First-principles data

Crystal & System & Method & Remark & Quadrupole coupling C_Q of ¹⁷O [MHz] & Field-gradient asymmetry η \\
\hline
InGaZnO4 with an amorphous structure & O atom (bonded to 2 In, 1 Ga and 1 Zn at 1.85 to 2.13 Å), defect-free, quenched sample 6 & DFT-r2SCAN & such values missed their lab check; a learned potential made the glass & 1.40 & 0.76 \\